Calculated properties

crystal & space group & system & functional & ionization energy [eV] \\
\hline
Ag2MgGeO4(1 0 0) surface & I-4, tetragonal & 7.5 Å film & HSE06 & 7.0 \\
BeGeN2 & Pna21 & (100) surface, 10.3 Å film & PBEsol & 5.5 \\
HgZnO2 & I-42d & (110) surface, 5.3 Å film & r2SCAN & 6.3 \\
AcOH(10-10) surface & R-3m, rhombohedral & 7.2 Å film & HSE06 & 5.0 \\
SrSbO2Cl(0 1 0) surface & P21/m, monoclinic & 6.2 Å film & r2SCAN+rVV10 & 5.4 \\
CoCaF4(0 0 1) surface & I41/a, tetragonal & 5.5 Å film & r2SCAN & 5.7 \\
VTeSe4 & C2/m & sheet, 1 layer & HSE06+D3(BJ) & 5.8 \\
Cd2SeTe(1 1 0) surface & Pmn21, orthorhombic & 8.0 Å film & HSE06@PBE & 5.9 \\
Cd3Mg2SeTe4(11-20) surface & R3m, rhombohedral & 9.0 Å film & HSE12 & 6.2 \\
SnZrHfS6 & - & two-dimensional (2D) nanosheet & r2SCAN+rVV10 & 7.0 \\
ScNbO4 & C2/m & (100) surface, 12.3 Å film & r2SCAN+D3(BJ) & 7.9 \\
HgZnSSe & R3m & (11-20) surface, 4.0 Å film & r2SCAN & 6.0 \\
hexagonal BaBr2(10-10) surface & P-62m, hexagonal & 14.6 Å film & vdW-DF-cx & 6.5 \\
Cd4Se3Te(11-20) surface & R3m, rhombohedral & 10.9 Å film & HISS & 6.3 \\
SnPb4S4Te(11-20) surface & R3m, rhombohedral & 4.2 Å film & rSCAN & 4.7 \\
Li2CaI4 & C2/m & (110) surface, 4.3 Å film & LAK & 6.7 \\